| formula | system | functional | remark | result |
|---|---|---|---|---|
| interstitial H near SiO2 on the (0001) and (000-1) faces of 4H-SiC | 1.2 Å into the amorphous SiO2 from interface 1, the Si face, (0001), of 4H-SiC against SiO2, bonded to 1 C at charge +2, bonded to 1 Si at charge -1 | DFT-HSE06 | one site in one model; one charge is only metastable; includes a wider rearrangement of the stack; this method missed its lab check | transition level above valence band of 4H-SiC (+2/+1) -0.37 eV; transition level below conduction band of 4H-SiC (+2/+1) 3.51 eV; transition level above valence band of amorphous SiO2 (+2/+1) 1.86 eV; transition level below conduction band of amorphous SiO2 (+2/+1) 5.61 eV |
| amorphous SiO2 with a surface OH density of 4.1 nm⁻² | band of the symmetric C-H stretch of CH3 bonded to C (2 modes per cell) at the reacting site after the step O-H* + Hf(NEtMe)4 → O-Hf(NEtMe)3* + HNEtMe, 1.5 nm² surface cell | rev-vdW-DF2 | such values missed their lab check in r2SCAN+rVV10; one small patch, and a learned potential made the glass; the product may have lower forms | harmonic wavenumber (intensity-weighted mean) 2945 cm-1 |